LAK on r²SCAN geometries predicts that an In atom (bonded to 4 O; 3.39 Å from the defect) at an O vacancy (charge +2; the missing O was bonded to 2 In, 1 Ga and 1 Zn; nearest metals In at 2.0 Å, Zn at 2.3 Å, Ga at 2.3 Å, In at 2.7 Å and In at 3.4 Å) in amorphous In-Ga-Zn oxide (In:Ga:Zn = 4:2:3) (remark: such values missed their lab check, which had only other elements; a learned potential made the glass; the structure isn't a minimum in HSE06) has an indium-115 quadrupolar coupling C_Q of -171 MHz.
HSE06 on r²SCAN geometries gives an In atom (bonded to 6 O; 3.67 Å from the defect) at an O vacancy holding one H (charge -1; as H on metal; the missing O was bonded to 3 In and 1 Ga; nearest metals Ga at 1.3 Å, In at 1.7 Å, In at 2.6 Å, In at 2.6 Å and In at 3.7 Å) in amorphous In-Ga oxide (In:Ga = 3:1) (remark: such values missed their lab check, which had only other elements; a learned potential made the glass; metals trap two of the electrons, and in HSE06 such forms are almost never as stable as charge +1; the sign means little, as η is near 1) an indium-115 quadrupolar coupling C_Q of 158 MHz.
r2SCAN meta-GGA gives an In atom (bonded to 6 O; 3.64 Å from the defect) at an O vacancy holding one H (charge +1; as H on metal; the missing O was bonded to 1 Ga and 2 Zn; nearest metals Zn at 1.9 Å, Ga at 1.9 Å, Zn at 2.3 Å, Zn at 3.5 Å and In at 3.6 Å) in amorphous 1:1:4 indium-gallium-zinc oxide (remark: such values missed their lab check, which had only other elements; a learned potential made the glass) an indium-115 quadrupolar coupling C_Q of -154 MHz and a quadrupole asymmetry parameter η of 0.02.
HSE06 on r²SCAN geometries gives an In atom (with a share of the trapped electrons; neighbours O at 2.12, 2.14 and 2.34 Å; nearest metal Zn at 2.82 Å; 1.46 Å from the defect) at an O vacancy (charge 0; the missing O was bonded to 2 In and 2 Zn; nearest metals In at 1.5 Å, Zn at 2.3 Å, In at 2.3 Å, Zn at 3.3 Å and Ga at 3.4 Å) in amorphous InGaZnO4 of low density (5.24 g/cm³) (remark: such values missed their lab check, which had only other elements; a learned potential made the glass) an indium-115 quadrupolar coupling C_Q of 419 MHz and a quadrupole asymmetry parameter η of 0.68.
HSE06 on r²SCAN geometries gives an In atom (neighbours O at 2.12, 2.12, 2.14, 2.14 and 2.16 Å; nearest metal Zn at 3.07 Å; 2.2 Å from the defect) at an O vacancy (charge +2; the missing O was bonded to 2 In and 1 Ga; nearest metals In at 2.2 Å, Ga at 2.3 Å, In at 2.6 Å, In at 3.0 Å and Ga at 3.4 Å) in amorphous In-Ga-Zn oxide (In:Ga:Zn = 3:2:1) (remark: such values missed their lab check, which had only other elements; a learned potential made the glass) an indium-115 quadrupolar coupling C_Q of 278 MHz and a quadrupole asymmetry parameter η of 0.57.
LAK on r²SCAN geometries predicts that an In atom (with a share of the trapped electrons; neighbours O at 2.11, 2.11, 2.35 and 2.43 Å; nearest metal Ga at 2.74 Å; 2.82 Å from the defect) at interstitial H (charge -1; as a hydroxyl; nearest metals In at 2.5 Å, In at 2.7 Å, Zn at 2.7 Å, In at 2.8 Å and Ga at 3.0 Å) in amorphous In-Ga-Zn oxide (In:Ga:Zn = 2:1:1) (remark: such values missed their lab check, which had only other elements; a learned potential made the glass; metals trap two of the electrons, and in HSE06 such forms are almost never as stable as charge +1; includes a lasting rearrangement of the glass) has an indium-115 quadrupolar coupling C_Q of -379 MHz and a quadrupole asymmetry parameter η of 0.56.
r²SCAN with semicore states predicts that an In atom (bonded to 6 O at 2.01 to 2.41 Å) in amorphous 1:1:2 indium-gallium-zinc oxide (defect-free, quenched sample 5) (remark: such values missed their lab check, which had only other elements; a learned potential made the glass; the sign means little, as η is near 1) has an indium-115 quadrupolar coupling C_Q of 299 MHz.
r2SCAN meta-GGA predicts that an In atom (bonded to 6 O; 3.68 Å from the defect) at interstitial H (charge -1; as H on metal; nearest metals Ga at 1.7 Å, Ga at 2.2 Å, In at 2.3 Å, In at 2.9 Å and Ga at 3.1 Å) in a-InGaO (In:Ga = 1:1) (remark: such values missed their lab check, which had only other elements; a learned potential made the glass; usually not the lowest form at this charge; includes a lasting rearrangement of the glass) has an indium-115 quadrupolar coupling C_Q of -226 MHz and a quadrupole asymmetry parameter η of 0.27.
r2SCAN meta-GGA gives an In atom (bonded to 5 O; 2.73 Å from the defect) at interstitial H (charge -1; as a hydroxyl; nearest metals Ga at 2.4 Å, In at 2.6 Å, In at 2.7 Å, In at 2.8 Å and In at 3.2 Å) in amorphous 4:1:1 indium-gallium-zinc oxide (remark: such values missed their lab check, which had only other elements; a learned potential made the glass; metals trap two of the electrons, and in HSE06 such forms are almost never as stable as charge +1; includes a lasting rearrangement of the glass) an indium-115 quadrupolar coupling C_Q of 267 MHz and a quadrupole asymmetry parameter η of 0.68.
r2SCAN meta-GGA predicts that an In atom (bonded to 6 O at 2.05 to 2.41 Å) in a-InZnO (In:Zn = 1:1) (defect-free, quenched sample 1) (remark: such values missed their lab check, which had only other elements; a learned potential made the glass) has an indium-115 quadrupolar coupling C_Q of 320 MHz and a quadrupole asymmetry parameter η of 0.62.
LAK on r²SCAN geometries gives an In atom (bonded to 5 O; 3.94 Å from the defect) at an O vacancy holding one H (charge +1; as H on metal; the missing O was bonded to 3 Ga; nearest metals Ga at 1.8 Å, Ga at 2.2 Å, Ga at 2.3 Å, Ga at 2.8 Å and Ga at 3.4 Å) in a-InGaO (In:Ga = 1:5) (remark: such values missed their lab check, which had only other elements; a learned potential made the glass) an indium-115 quadrupolar coupling C_Q of -303 MHz.
r2SCAN meta-GGA gives an In atom (bonded to 6 O; 3.54 Å from the defect) at interstitial H (charge -1; as H on metal; nearest metals Ga at 1.6 Å, Ga at 2.4 Å, Zn at 2.5 Å, Zn at 3.0 Å and In at 3.5 Å) in amorphous In-Ga-Zn oxide (In:Ga:Zn = 2:2:1) (remark: such values missed their lab check, which had only other elements; a learned potential made the glass; usually not the lowest form at this charge; includes a lasting rearrangement of the glass) an indium-115 quadrupolar coupling C_Q of 282 MHz and a quadrupole asymmetry parameter η of 0.65.
LAK on r²SCAN geometries predicts that an In atom (bonded to 5 O at 2.04 to 2.23 Å) in amorphous In-Ga-Zn oxide (In:Ga:Zn = 3:1:2) (defect-free, quenched sample 7) (remark: such values missed their lab check, which had only other elements; a learned potential made the glass) has an indium-115 quadrupolar coupling C_Q of 244 MHz.
r2SCAN meta-GGA predicts that an In atom (neighbours O at 2.07, 2.19, 2.25, 2.26 and 2.59 Å; H at 1.84 Å; nearest metal In at 3.23 Å; 1.84 Å from the defect) at an O vacancy holding two H (charge 0; as two H on metals; the missing O was bonded to 4 In; nearest metals In at 2.0 Å, In at 2.1 Å, In at 2.9 Å, In at 3.2 Å and In at 3.6 Å) in a-In₂O₃ (remark: such values missed their lab check, which had only other elements; a learned potential made the glass; the structure isn't a minimum in HSE06) has an indium-115 quadrupolar coupling C_Q of 333 MHz and a quadrupole asymmetry parameter η of 0.35.
LAK on r²SCAN geometries gives an In atom (bonded to 4 O; to 5 O without the defect; 1.78 Å from the defect) at an O vacancy (charge +2; the missing O was bonded to 1 In and 2 Ga; nearest metals In at 1.8 Å, Ga at 2.1 Å, Ga at 2.9 Å, Zn at 3.2 Å and Ga at 3.3 Å) in amorphous 1:2:1 indium-gallium-zinc oxide (remark: such values missed their lab check, which had only other elements; a learned potential made the glass) an indium-115 quadrupolar coupling C_Q of -362 MHz.
r²SCAN with semicore states predicts that an In atom (bonded to 5 O at 2.12 to 2.24 Å) in amorphous In-Zn oxide (In:Zn = 1:3) (defect-free, quenched sample 4) (remark: such values missed their lab check, which had only other elements; a learned potential made the glass; the sign means little, as η is near 1) has an indium-115 quadrupolar coupling C_Q of 180 MHz.